* Tl2Se (space group P-3m1): DFT (r2SCAN) mass density 8.113 g/cc, average nearest-neighbour interatomic distance 3.051 Å, a-axis length 4.453 Å, unit-cell edge length c 5.812 Å, mean distance between the thallium site and the 6 closest atoms 3.329 Å [observed: Tl2Se (tetragonal, P4/n): density 9.05 g/cm³]